Computed values

A (1 0 0)-oriented surface of orthorhombic In$_{5}$P$_{2}$AsSb$_{2}$ (Imm2, orthorhombic) (6.5 Å thick film) was studied in r²SCAN, where its ⟨d$_{NN}$⟩ equals 2.617 Å, its vertical distance between the film's topmost and bottommost nuclei equals 5.207 Å and its closest atom–atom distance equals 2.525 Å.